compound, space group, method, result
Ho5Os4Ge10, P4/mbm, r2SCAN, dNN(Os–Ge) 2.44 angstrom; dNN(Ho–Ge) 2.88 angstrom
Ca-Pd-Zn-Ga compound CaPdZnGa₂, #119, r2SCAN, dNN(Pd–Ga) 2.52 angstrom; dNN(Zn–Ga) 2.52 angstrom; dNN(Ca–Ga) 3.25 angstrom
barium indate (Ba₂In₂O₅), #12, r2SCAN, dNN(In–O) 2.04 angstrom; dNN(Ba–O) 2.59 angstrom
CsCeAuS₃ (cesium cerium gold sulfide), #11, r2SCAN+rVV10, dNN(Au–S) 2.39 angstrom; dNN(Ce–S) 2.62 angstrom; dNN(Cs–S) 3.52 angstrom
Fe₃Ge (iron germanide), #139, r2SCAN, distance between nearest iron atoms 2.54 angstrom; dNN(Fe–Ge) 2.54 angstrom
Sr₂PtZnN (strontium platinum zinc nitride), #11, r2SCAN, dNN(Zn–N) 1.89 angstrom; dNN(Pt–Zn) 2.46 angstrom; dNN(Sr–N) 2.50 angstrom
Cs₃Te₂OF₁₀, #139, r2SCAN, dNN(Te–O) 2.01 angstrom; dNN(Te–F) 2.04 angstrom; dNN(Cs–F) 3.17 angstrom
Eu₂H₅ (europium hydride), #141, r2SCAN, dNN(Eu–H) 2.36 angstrom; distance between nearest hydrogen atoms 2.47 angstrom
Ni-Cu compound Ni₃Cu, #59, r2SCAN, dNN(Ni–Cu) 2.46 angstrom; distance between nearest nickel atoms 2.46 angstrom
K₂(AsF₆)F₂, #12, r2SCAN, dNN(As–F) 1.73 angstrom; distance between nearest fluorine atoms 1.98 angstrom; dNN(K–F) 2.60 angstrom
Na₃LiU₃S₈ (sodium lithium uranium sulfide), #166, r2SCAN, dNN(U–S) 2.68 angstrom; dNN(Li–S) 2.76 angstrom; dNN(Na–S) 2.88 angstrom
SrRhGeN, #129, r2SCAN, dNN(Ge–N) 1.80 angstrom; dNN(Rh–Ge) 2.42 angstrom; dNN(Sr–N) 2.51 angstrom
Ba₃Dy₂O₅Cl₂, #139, r2SCAN, dNN(Dy–O) 2.13 angstrom; dNN(Ba–O) 2.74 angstrom; dNN(Dy–Cl) 2.99 angstrom
Y₂Zn₂Te (yttrium zinc telluride), #187, r2SCAN, distance between nearest zinc atoms 2.46 angstrom; dNN(Y–Zn) 3.09 angstrom; dNN(Y–Te) 3.18 angstrom
Li4PoO4, Cmcm, r2SCAN, dNN(Li–O) 1.90 angstrom; dNN(Po–O) 2.04 angstrom
Pd₇SnAs₂Te₂, #139, r2SCAN, dNN(Pd–As) 2.42 angstrom; dNN(Pd–Te) 2.69 angstrom; dNN(Pd–Sn) 2.80 angstrom